{"compound": "Sc2TeSe2", "space_group": "R-3m", "method": "r²SCAN+rVV10", "bulk modulus [GPa]": 34}
{"compound": "Bi1 Mg1 O6 Sb1", "space_group": "P312, #149", "method": "DFT-HSE06", "calculated band gap [eV]": 2.93}
{"compound": "Al2 Mg3 Ni3", "space_group": "R-3m, #166", "method": "DFT-r2SCAN", "volume [Å³ per atom]": 14.6}
{"compound": "inverse spinel nickel gallate", "space_group": "P4122, #91", "system": "elements: metals", "method": "r²SCAN+U", "energy of the cheapest swap of two unlike atoms [eV]": 0.28}